Simulation summary

We ran DFT (r2SCAN) on CaMg₃Pd₂ (#191) and found that its stiffness matrix element C11 is 86.7 GPa, its stiffness matrix element C12 is 34.6 GPa, its stiffness matrix element C13 is 47.4 GPa, its stiffness matrix element C33 is 124 GPa and its stiffness matrix element C44 is 35.9 GPa.
We ran r2SCAN+rVV10 on C13H9BrN2 (P-1) and found that its stiffness matrix element C44 is 7.4 GPa, its stiffness matrix element C55 is 1.8 GPa, its stiffness matrix element C66 is 2.3 GPa, its stiffness matrix element C14 is 0.6 GPa, its stiffness matrix element C15 is -1.0 GPa and its stiffness matrix element C16 is 1.5 GPa.
We ran r2SCAN+rVV10 on AsTeSe₄ (#12) and found that its stiffness matrix element C11 is 37.0 GPa, its stiffness matrix element C12 is 19.1 GPa, its stiffness matrix element C13 is 23.5 GPa, its stiffness matrix element C22 is 88.4 GPa, its stiffness matrix element C23 is 39.1 GPa and its stiffness matrix element C33 is 82.1 GPa.
We ran DFT (r2SCAN) on Mg₂MoO₄(SeO₃) (#4) and found that its stiffness matrix element C44 is 39.2 GPa, its stiffness matrix element C55 is 31.9 GPa, its stiffness matrix element C66 is 24.1 GPa, its stiffness matrix element C15 is 2.4 GPa, its stiffness matrix element C25 is 16.4 GPa and its stiffness matrix element C35 is 5.1 GPa.